Calculated properties

With scalar-relativistic CCSD(T), we obtain for an isolated pair of neutral As and Y atoms (lowest electronic state found, spin-unrestricted) (remark: less sure, as one determinant describes the pair poorly; unlike r2SCAN's) a net number of unpaired electrons at 1.4 Å of 0.00.
With DFT-r2SCAN, we obtain for the coherent twin boundary on (10-12) in Ru [P63/mmc] (remark: rough) a dilatation normal to the fault plane of 0.09 Å.